MoPt2Si3 (space group Pmc21, orthorhombic) was studied in DFT (PBE), where its DOS within ~0.4 eV of E_F equals 0.218 states/eV per atom.
Within DFT (PBE), a neutral N interstitial in Rh (space group Fm-3m) (27-atom cell) is found to have a DOS within ~0.4 eV of E_F of 1.334 states/eV per atom.
Within RPBE+D3, MgSi (space group P-1, triclinic) is found to have a DOS within ~0.4 eV of E_F of 0.287 states/eV per atom.
Within DFT (PBEsol), Mg3Pr (space group Fm-3m, cubic) (remark: not the ground state; doubtful) is found to have a DOS within ~0.4 eV of E_F of 2.479 states/eV per atom and a degree of spin polarisation around E_F of 78.52 %.
LiMg2 (space group P-3m1, trigonal) was studied in r2SCAN+D3(BJ), where its DOS within ~0.4 eV of E_F equals 0.403 states/eV per atom.
The neutral point defect V_Nb in Nb3S4 (space group P63/m, hexagonal) (simulation box of 28 atoms) was studied in DFT (PBEsol), where its DOS within ~0.4 eV of E_F equals 0.436 states/eV per atom.
Zr6GaTe2 (space group P-62m, hexagonal) was studied in DFT (PBEsol) (remark: doubtful), where its DOS within ~0.4 eV of E_F equals 0.696 states/eV per atom.
Within DFT (PBEsol), K2BiPb3 (space group R-3m, rhombohedral) (remark: doubtful: the k-mesh, or the interpolation on it, may be too coarse) is found to have a DOS within ~0.4 eV of E_F of 0.429 states/eV per atom and a formation energy referenced to the Fd-3m phases of KBi2 and KPb2 of -1.972 meV/atom.
CuPt (space group P4/mmm, tetragonal) was studied in SCAN (remark: doubtful), where its DOS within ~0.4 eV of E_F equals 0.760 states/eV per atom.
The neutral point defect Al_Ta (site 1 of 3) in TiTa3Al2C2 (space group P3m1, trigonal) (simulation box of 32 atoms) was studied in vdW-DF-C09, where its DOS within ~0.4 eV of E_F equals 0.333 states/eV per atom.
Within r2SCAN meta-GGA, MgW (space group Cmmm) (under -1% of biaxial strain in the (010) plane) is found to have a DOS within ~0.4 eV of E_F of 0.528 states/eV per atom.
Within DFT (PBEsol), Ge substituting for Sb (next to 1 Cu and 3 Mg) in SrMgCuSb2 (space group P3m1) (1 in 12) is found to have a DOS within ~0.4 eV of E_F of 0.478 states/eV per atom.
The point defect As_Ge in GeSi3 (space group R-3, rhombohedral) (on 1 of 8 sublattice sites) was studied in DFT (PBE), where its DOS within ~0.4 eV of E_F equals 0.190 states/eV per atom.
Within DFT-LDA, Ta substituting for Hf (site 1 of 2) in Hf2MoSiC4 (space group P3m1) (1 in 8) is found to have a DOS within ~0.4 eV of E_F of 0.536 states/eV per atom.
Within DFT (PBEsol), GaAl3 (space group Cmmm, orthorhombic) is found to have a DOS within ~0.4 eV of E_F of 0.396 states/eV per atom.
Within DFT (PBEsol), Mg3Sb2As2P2 (space group Cmm2, orthorhombic) is found to have a DOS within ~0.4 eV of E_F of 0.262 states/eV per atom.
Sn2S3Te (space group Ima2, orthorhombic) was studied in DFT (PBEsol), where its DOS within ~0.4 eV of E_F equals 0.209 states/eV per atom.
Within DFT-LDA, TaNbWVO8 (space group Pm) is found to have a DOS within ~0.4 eV of E_F of 0.508 states/eV per atom, a degree of spin polarisation around E_F of 23.51 %, a max. atomic spin moment m_s of 1.025 μ_B and a formation energy referenced to the P2/m phases of Nb2WVO8 and Ta2WVO8 of -2.041 meV/atom.
Within r2SCAN+rVV10, CoIr (space group P4/mmm) is found to have a DOS within ~0.4 eV of E_F of 1.231 states/eV per atom, a degree of spin polarisation around E_F of -1.97 % and a max. atomic spin moment m_s of 1.349 μ_B.
BaPtGe (space group P213) was studied in DFT (PBE), where its DOS within ~0.4 eV of E_F equals 0.289 states/eV per atom.
TiMoS4 (space group P-6m2, hexagonal) was studied in rev-vdW-DF2 (remark: doubtful), where its DOS within ~0.4 eV of E_F equals 0.219 states/eV per atom.
Within r2SCAN meta-GGA, rutile WO2 (space group P42/mnm) (remark: doubtful) is found to have a DOS within ~0.4 eV of E_F of 0.286 states/eV per atom.
Si2C (space group C2221) was studied in r2SCAN meta-GGA, where its DOS within ~0.4 eV of E_F equals 0.045 states/eV per atom.
The neutral point defect V_W (site 2 of 3) in NbW3S8 (space group Pmm2, orthorhombic) (simulation box of 24 atoms) was studied in r2SCAN meta-GGA, where its DOS within ~0.4 eV of E_F equals 0.220 states/eV per atom.
As substituting for Si (next to 2 Nb, 6 Si and 4 Ta) in NbTaSi2 (space group Pmm2) (6.25% As) was studied in DFT (PBEsol), where its DOS within ~0.4 eV of E_F equals 0.440 states/eV per atom.
The point defect In_Zn in ZnSiPAs (space group R3m, rhombohedral) (on 1 of 7 sublattice sites) was studied in rev-vdW-DF2, where its DOS within ~0.4 eV of E_F equals 0.268 states/eV per atom.
Within DFT (PBE), the point defect Nb_Zr in alpha-zirconium monosilicide (space group Pnma, orthorhombic) (doped with 25% niobium and biaxially strained by -0.75% in the (010) plane) is found to have a DOS within ~0.4 eV of E_F of 0.400 states/eV per atom.
Within PBE+rVV10L, the neutral point defect Ta_Zr in TaZrS4 (space group P2/m, monoclinic) (simulation box of 24 atoms) is found to have a DOS within ~0.4 eV of E_F of 0.403 states/eV per atom.
Sc2AlRu3 (space group P-3m1, trigonal) was studied in LAK, where its DOS within ~0.4 eV of E_F equals 0.765 states/eV per atom.
Within RPBE, Zn substituting for Au in W2AuAl5 (space group P4/mmm) (1 in 4) is found to have a DOS within ~0.4 eV of E_F of 0.254 states/eV per atom.
Ni substituting for Pt in L12 PtAu3 (space group Pm-3m) (1 in 8) was studied in DFT (PBEsol) (remark: doubtful), where its DOS within ~0.4 eV of E_F equals 0.493 states/eV per atom.
The point defect Au_Co (site 3 of 5) in RhCo2 (space group P-6m2, hexagonal) (4.17% Au-doped) was studied in DFT (PBE), where its DOS within ~0.4 eV of E_F equals 1.123 states/eV per atom, its degree of spin polarisation around E_F equals -32.67 %, its cell spin magnetic moment equals 48.24 μ_B and its max. atomic spin moment m_s equals 1.959 μ_B.